Computed values

Formula; Symmetry; System; Theory; Remark; Result
orthorhombic InAl₃AsBi₃; Amm2, #38; at the lattice parameters of InAl₃AsSb₃; PBEsol+SOC; without LO-TO splitting; highest zone-center phonon frequency 342 cm-1
trigonal RhCu₄Al₃; P3m1, #156; -; MS2; -; density of states within about 0.2 eV of the Fermi level 0.343 states/eV per atom
tetragonal HfCuGa₂; P4/mmm, #123; -; DFT-PBEsol; -; "density of states within about 0.2 eV of the Fermi level 0.319 states/eV per atom; mean Fermi velocity 6.744 10⁵ m/s; shear modulus (Hill average) 73.21 GPa; Young's modulus (Hill average) 184.8 GPa; elastic constant C11 204.8 GPa; elastic constant C12 92.22 GPa"
trigonal Be₃Hg₂ZnSe₆; P3m1, #156; at the lattice parameters of Be₃Hg₂ZnS₆; LC-ωPBE; -; theoretical band gap 5.79 eV